Compound & Symmetry & Case & Method & Remark & Result \\
\hline
MnPd5Bi & P4/mmm & neutral point defect Mn_Pd (10-fold site), supercell of 28 atoms & r2SCAN & - & density of states within about 0.4 eV of the Fermi level 0.359 states/eV per atom; spin polarisation near the Fermi level 2.68 %; net spin moment of the cell 23.46 μB; largest spin moment on one atom 4.176 μB \\
IrNiAg5 & Cm & - & PBEsol & - & density of states within about 0.4 eV of the Fermi level 0.800 states/eV per atom \\
hexagonal tungsten monocarbide & - & point defect In_W, sublattice concentration 1/18 & PBEsol & - & density of states within about 0.4 eV of the Fermi level 0.231 states/eV per atom \\
TiMo5PtAl & Pmm2 & neutral point defect Pt_Ti, supercell of 32 atoms & HSE06 & doubtful: the average over energy may be far from the value at the Fermi level itself, and can even change the other way & density of states within about 0.4 eV of the Fermi level 0.608 states/eV per atom \\
Hf3Zr3MnSn2 & P-62m & - & rev-vdW-DF2 & - & density of states within about 0.4 eV of the Fermi level 1.021 states/eV per atom \\
Ta3B2 & P4/mbm & - & r2SCAN+D3(BJ) & - & density of states within about 0.4 eV of the Fermi level 0.259 states/eV per atom \\
Pt3SSe3Te2 & Cm & - & r2SCAN & - & density of states within about 0.4 eV of the Fermi level 0.215 states/eV per atom \\
Sc4GeN3 & P6_3/mmc & point defect Sn_Ge, with 25% tin & GAM & - & density of states within about 0.4 eV of the Fermi level 0.205 states/eV per atom \\
Mg3Y3PdGa2 & P31m & neutral point defect Ga_Mg, supercell of 27 atoms & LDA & - & density of states within about 0.4 eV of the Fermi level 0.657 states/eV per atom \\
IrCuAl2 & Cmme & neutral point defect Al_Ir, supercell of 32 atoms & r2SCAN+rVV10 & - & density of states within about 0.4 eV of the Fermi level 0.226 states/eV per atom \\
MgAuBiTe3 & P21/m & - & PBEsol & - & density of states within about 0.4 eV of the Fermi level 0.232 states/eV per atom \\
Sn4PbHgSe6 & C2/m & - & r2SCAN & - & density of states within about 0.4 eV of the Fermi level 0.228 states/eV per atom; energy of mixing from Sn5HgSe6 and Pb5HgSe6 in the C2/m structure 3.943 meV/atom \\
Ca3NiGa3 & P-1 & Pd substituting for Ni, 1 in 4 & HSE06 & - & density of states within about 0.4 eV of the Fermi level 0.478 states/eV per atom \\
W2MoGe2Si4 & Fmm2 & - & LDA & - & density of states within about 0.4 eV of the Fermi level 0.179 states/eV per atom \\
YRh2Zn3 & P6/mmm & neutral Y vacancy, 36-atom cell & GAM & - & density of states within about 0.4 eV of the Fermi level 0.617 states/eV per atom \\
Zr3NbAl2C2 & P3m1 & neutral point defect Nb_Zr (site 1 of 3), supercell of 32 atoms & HISS & - & density of states within about 0.4 eV of the Fermi level 0.262 states/eV per atom \\
PtGaSi & F-43m & - & AM05 & - & density of states within about 0.4 eV of the Fermi level 0.312 states/eV per atom \\
Sr2Pt4NiSi3 & P-4m2 & point defect Ga_Si (5-fold site), sublattice concentration 1/12 & HSE06 & - & density of states within about 0.4 eV of the Fermi level 0.423 states/eV per atom \\
CaPt2O4 & P42/mmc & neutral Pt-on-Ca antisite, 28-atom cell & PBEsol & - & density of states within about 0.4 eV of the Fermi level 0.542 states/eV per atom \\
1T-hafnium(IV) telluride & P-3m1 & point defect Sn_Te, sublattice concentration 1/18 & LDA & - & density of states within about 0.4 eV of the Fermi level 0.371 states/eV per atom \\
Mn4Fe4PdPtNi2 & Cm & - & r2SCAN & - & density of states within about 0.4 eV of the Fermi level 0.862 states/eV per atom; spin polarisation near the Fermi level -37.46 %; largest spin moment on one atom 3.422 μB \\
Cr2TaNbC4 & R-3m & Hf substituting for Nb, 1 in 4 & PBEsol & - & density of states within about 0.4 eV of the Fermi level 0.524 states/eV per atom; spin polarisation near the Fermi level 27.64 %; largest spin moment on one atom 1.204 μB \\
Pt5S5Se3Te2 & P3m1 & point defect I_Se (site 1 of 3), sublattice concentration 1/9 & r2SCAN+D3(BJ) & - & density of states within about 0.4 eV of the Fermi level 0.299 states/eV per atom \\
SrGa2Al6 & P4/mmm & point defect Ge_Al (site 2 of 3), sublattice concentration 1/24 & r2SCAN+rVV10 & - & density of states within about 0.4 eV of the Fermi level 0.402 states/eV per atom \\
SrScAs & P4/nmm & neutral As vacancy, 48-atom cell & r2SCAN+rVV10 & - & density of states within about 0.4 eV of the Fermi level 0.806 states/eV per atom \\
BaPdGe & P2_13 & - & WC & - & density of states within about 0.4 eV of the Fermi level 0.336 states/eV per atom \\
Pd2Ga & P-1 & - & HSE06 & - & density of states within about 0.4 eV of the Fermi level 0.235 states/eV per atom \\
Cu3Au-type TiPt3 & - & - & OFR2 & - & density of states within about 0.4 eV of the Fermi level 0.719 states/eV per atom \\
Hf2Nb2CN3 & P4/mmm & neutral point defect V_C, supercell of 32 atoms & r2SCAN+rVV10+SOC & - & density of states within about 0.4 eV of the Fermi level 0.376 states/eV per atom \\
SrPdZnGe2 & I-4m2 & - & WC & - & density of states within about 0.4 eV of the Fermi level 0.332 states/eV per atom \\
Ni4Au2Si7 & C2/m & - & r2SCAN & - & density of states within about 0.4 eV of the Fermi level 0.175 states/eV per atom \\
Ni3Cu3S8 & R-3m & point defect Li_Cu (6-fold site), sublattice concentration 1/6 & rev-vdW-DF2 & - & density of states within about 0.4 eV of the Fermi level 0.642 states/eV per atom \\